DFT results

Cd4SSeTe2 (P3m1), +2% uniaxial strain along [0001], other dimensions held; optB88-vdW; calculated band gap 0.0 eV